Calculated properties

a-Al2O3 on a-SiO2, Al atom (bonded to 4 O at 1.71 to 1.82 Å; 2.8 Å from the defect's centre; 3.0 Å into the amorphous Al2O3 from the interface) at an O vacancy with added H (charge +1; 0.3 Å into the amorphous Al2O3 from the interface) in a stack by r²SCAN ΔSCF on HSE06 geometries (remark: atoms' shifts narrowly missed their lab check; one small model of the interface; includes a wider rearrangement of the stack; the frozen core made Al's shifts 12% off in test molecules) -> Al 2p CLS vs. mean BE inside defect-free a-Al2O3 0.63 eV
wurtzite AlN (P63mc), vacancy–B complex (V_{N}–B_{Al}), charge +1, atom: Al with 3 N at 1.88 to 1.90 Å, 1.9 Å from the defect by HSE06 ΔSCF on r²SCAN geometries (remark: such values missed their lab check, which had only other elements) -> ΔEB(Al 2p) relative to the perfect crystal 0.42 eV
Al2O3 on arsenic-terminated (001) GaAs, Al atom (bonded to 3 O at 1.80 to 1.82 Å and 1 As at 2.41 Å; 0.9 Å into the amorphous Al2O3 from the interface) in a stack by r²SCAN ΔSCF on HSE06 geometries (remark: atoms' shifts narrowly missed their lab check; one small model of the interface; the frozen core made Al's shifts 12% off in test molecules) -> ΔEB(Al 2p) referenced to the average line position inside the a-Al2O3 layer -0.98 eV
corundum (Al2O3), H–H complex (H_{i}–H_{i}), charge +2, atom: Al with 6 O at 1.81 to 2.21 Å, 4.0 Å from the defect by r²SCAN ΔSCF (remark: such values missed their lab check, which had only other elements) -> ΔEB(Al 2p) relative to the perfect crystal 0.82 eV, Al 2p BE shift due to initial-state effects, relative to the perfect lattice 0.81 eV, core-hole screening component of the aluminum 2p XPS chemical shift vs. the defect-free crystal 0.01 eV
ordered Hf0.5Zr0.5O2 (Pc), F–Al complex (F_{O}–Al_{Zr}), polar orthorhombic phase, Hf and Zr in alternate (001) planes, charge 0, on the O site with 2 Zr at 2.04 to 2.16 Å and 1 Hf at 2.13 Å, atom: Al with 5 O at 1.90 to 1.98 Å and 1 F at 1.98 Å, part of the defect by r²SCAN ΔSCF (remark: such values missed their lab check, which had only other elements) -> Al 2p core-level binding energy shift relative to substitutional Al on the Hf site in charge state -1 0.35 eV, initial-state contribution to the Al 2p core-level shift relative to substitutional Al on the Hf site in charge state -1 0.26 eV, final-state contribution to the Al 2p core-level shift relative to Al on the Hf site in charge state -1 0.09 eV
Al2O3 on arsenic-terminated (001) In0.5Ga0.5As, Al atom (bonded to 5 O at 1.76 to 2.17 Å; 5.2 Å into the amorphous Al2O3 from the interface) in a stack by HSE06 ΔSCF (remark: atoms' shifts narrowly missed their lab check; one small model of the interface; the alloy is an ordered stand-in; the frozen core made Al's shifts 12% off in test molecules) -> ΔEB(Al 2p) referenced to the average line position inside the a-Al2O3 layer -0.03 eV
heterostructure of Al2O3 on 4H-SiC with (0001) substrate orientation, Al atom (bonded to 4 O at 1.81 to 2.27 Å, 2 C at 2.12 to 2.33 Å and 1 Si at 2.49 Å; 2.3 Å from the defect's centre; 0.8 Å into the amorphous Al2O3 from the interface at the C face (000-1) of 4H-SiC) at a C dangling bond (backed by three Si) (charge -1; 0.9 Å into the 4H-SiC from the interface at the C face (000-1) of 4H-SiC) in a stack by PBEsol ΔSCF on HSE06 geometries (remark: atoms' shifts narrowly missed their lab check; one small model of the interface; the frozen core made Al's shifts 12% off in test molecules) -> Al 2p CLS vs. mean BE inside defect-free a-Al2O3 -1.15 eV, initial-state Al 2p CLS vs. the mean line of the defect-free a-Al2O3 interior -0.43 eV, total minus initial-state Al 2p BE shift, both measured from the mean line inside the amorphous Al2O3 with the defect absent -0.72 eV
pseudomorphic Al0.25Ga0.75N on GaN(0001), Al atom (bonded to 4 N at 1.86 to 1.91 Å; 3.8 Å from the defect's centre; 1.6 Å into the Al0.25Ga0.75N from the interface at the Ga face (0001) of GaN) at interstitial H (charge -1; 2.3 Å into the Al0.25Ga0.75N from the interface at the Ga face (0001) of GaN) in a stack by r²SCAN ΔSCF on HSE06 geometries (remark: atoms' shifts narrowly missed their lab check; one small model of the interface; the alloy is an ordered stand-in; the frozen core made Al's shifts 12% off in test molecules) -> defect-induced shift in the Al 2p binding energy of the same atom -0.51 eV
a-HfO2 on a-Al2O3, Al atom (bonded to 4 O at 1.82 to 2.01 Å; 1.6 Å from the defect's centre; 1.9 Å into the amorphous Al2O3 from the interface) at an O vacancy (charge 0; 0.3 Å into the amorphous Al2O3 from the interface) in a stack by PBEsol ΔSCF on HSE06 geometries (remark: atoms' shifts narrowly missed their lab check; one small model of the interface; the frozen core made Al's shifts 12% off in test molecules) -> defect-induced shift in the Al 2p binding energy of the same atom -0.65 eV, initial-state part of the defect-induced Al 2p BE shift (same atom, with vs. without the defect) -0.02 eV, core-hole screening contribution to the Al 2p shift with respect to the same atom in the absence of the defect -0.63 eV
diamond cubic Si (Fd-3m), O–Al complex (O_{i}–Al_{Si}), charge +1, atom: Al with 1 O at 1.79 Å and 2 Si at 2.34 Å, part of the defect by HSE06 ΔSCF on r²SCAN geometries (remark: such values missed their lab check, which had only other elements; one k-point can split like atoms by about 0.3 eV) -> Al 2p core-level binding energy shift relative to substitutional Al on the Si site in charge state -1 2.48 eV
amorphous Al2O3 film with TiN(001) top and bottom electrodes and 5.2 × 10¹⁴ cm⁻² of extra oxygen, Al atom (bonded to 4 O at 1.76 to 1.87 Å; bonded to the added O; 3.2 Å into the amorphous Al2O3 from the electrode's outer plane) at interstitial O (2.1 Å into the amorphous Al2O3 from the electrode's outer plane) in a stack by LAK ΔSCF on r²SCAN geometries (remark: atoms' shifts narrowly missed their lab check; one small model of the interface; the stack has a lower, rebuilt form; includes a wider rearrangement of the stack; atoms move off their sites; the frozen core made Al's shifts 12% off in test molecules) -> defect-induced shift in the Al 2p binding energy of the same atom 0.36 eV
a-Al2O3 on a-In3GaZn2O8, Al atom (bonded to 4 O at 1.72 to 1.83 Å; 1.9 Å from the defect's centre; 1.8 Å into the amorphous Al2O3 from the interface) at an O vacancy (charge +2; 0.1 Å into the amorphous In3GaZn2O8 from the interface) in a stack by r²SCAN ΔSCF on HSE06 geometries (remark: atoms' shifts narrowly missed their lab check; one small model of the interface; includes a wider rearrangement of the stack; atoms move off their sites; the frozen core made Al's shifts 12% off in test molecules) -> defect-induced shift in the Al 2p binding energy of the same atom 0.93 eV
amorphous Al2O3 on SnO(001), Al atom (bonded to 4 O at 1.85 to 1.98 Å and 1 Sn at 2.66 Å; 0.6 Å into the amorphous Al2O3 from the interface) in a stack by HSE06 ΔSCF on HSE06+D3(BJ) geometries (remark: atoms' shifts narrowly missed their lab check; one small model of the interface; the frozen core made Al's shifts 12% off in test molecules) -> ΔEB(Al 2p) referenced to the average line position inside the a-Al2O3 layer 0.11 eV
Al2O3 on Al0.25Ga0.75N(0001), Al atom (bonded to 4 O at 1.73 to 1.80 Å; 4.6 Å into the amorphous Al2O3 from the interface at the Ga face (0001) of Al0.25Ga0.75N) in a stack by HSE06 ΔSCF (remark: atoms' shifts narrowly missed their lab check; one small model of the interface; the glass has partly ordered; the frozen core made Al's shifts 12% off in test molecules; includes this model's interface dipole) -> Al 2p core-level shift with respect to the mean binding energy in the Al0.25Ga0.75N interior 1.24 eV
alpha-quartz SiO2, C–Al complex (C_{O}–Al_{Si}), charge +3, atom: Al with 4 O at 1.67 to 1.94 Å and 1 Si at 2.63 Å, part of the defect by HSE06 ΔSCF on r²SCAN geometries (remark: such values missed their lab check, which had only other elements) -> Al 2p core-level binding energy shift relative to substitutional Al on the Si site in charge state -1 5.41 eV
Ga1 In1 O4 Zn1 (P2/m), vacancy–Al complex (V_{In}–Al_{Zn}), Ga and Zn ordered in rows, charge -2, on the In site with 6 O at 2.15 to 2.21 Å, atom: Al with 4 O at 1.75 to 1.83 Å, part of the defect by r²SCAN ΔSCF (remark: such values missed their lab check, which had only other elements) -> Al 2p core-level binding energy shift relative to substitutional Al on the Ga site in charge state 0 -0.39 eV, initial-state contribution to the Al 2p core-level shift relative to substitutional Al on the Ga site in charge state 0 -0.41 eV, final-state contribution to the Al 2p core-level shift relative to Al on the Ga site in charge state 0 0.02 eV
anatase TiO2 (I41/amd), Al on Ti's site next to F on O's site, charge 0, atom: Al with 5 O at 1.85 to 1.90 Å and 1 F at 1.91 Å, part of the defect by r²SCAN ΔSCF (remark: such values missed their lab check, which had only other elements) -> Al 2p core-level binding energy shift relative to substitutional Al on the Ti site in charge state -1 0.24 eV, initial-state contribution to the Al 2p core-level shift relative to substitutional Al on the Ti site in charge state -1 0.17 eV, final-state contribution to the Al 2p core-level shift relative to Al on the Ti site in charge state -1 0.07 eV
a-Al2O3 on a-InGaZnO4, Al atom (bonded to 4 O at 1.72 to 1.78 Å; 3.4 Å from the defect's centre; 0.9 Å into the amorphous InGaZnO4 from the interface) at an O vacancy with added 2 F (charge 0; 0.5 Å into the amorphous Al2O3 from the interface) in a stack by HSE06 ΔSCF (remark: atoms' shifts narrowly missed their lab check; one small model of the interface; includes a wider rearrangement of the stack; atoms move off their sites; the frozen core made Al's shifts 12% off in test molecules) -> defect-induced shift in the Al 2p binding energy of the same atom 0.14 eV
Mo(110)/a-Al2O3/Mo(110) stack with 6.2 extra O atoms per nm², Al atom (bonded to 6 O at 1.87 to 2.09 Å; bonded to the added O; 3.3 Å into the amorphous Al2O3 from the electrode's outer plane) at interstitial O (3.5 Å into the amorphous Al2O3 from the electrode's outer plane) in a stack by LAK ΔSCF on r²SCAN geometries (remark: atoms' shifts narrowly missed their lab check; one small model of the interface; the stack has a lower, rebuilt form; includes a wider rearrangement of the stack; the shift's zero is unsure by a few tenths of an eV; the frozen core made Al's shifts 12% off in test molecules) -> Al 2p CLS vs. the mean BE 3–5.5 Å from the metal in defect-free a-Al2O3 -0.20 eV
beta-Si3N4, O–Al complex (O_{i}–Al_{Si}), charge -1, atom: Al with 4 N at 1.84 to 1.95 Å and 1 O at 1.88 Å, part of the defect by HSE06 ΔSCF on r²SCAN geometries (remark: such values missed their lab check, which had only other elements) -> Al 2p core-level binding energy shift relative to substitutional Al on the Si site in charge state -1 0.29 eV